Computed values

Formula  Case  Method  Remark  Maxwellian EII rate coefficient at kT_e = 2 eV [m³/s]  Maxwellian EII rate coefficient at kT_e = 3 eV [m³/s]  Maxwellian EII rate coefficient at kT_e = 5 eV [m³/s]  Maxwellian EII rate coefficient at kT_e = 10 eV [m³/s]
gaseous CuF  name: copper monofluoride  binary-encounter-Bethe (BEB) theory on Hartree-Fock orbitals with an ωB97M-V threshold  not checked against measurements; its ionization threshold is unsure; Hartree-Fock's electronic state may differ from DFT's  4.8e-17  4.8e-16  3.7e-15  2.2e-14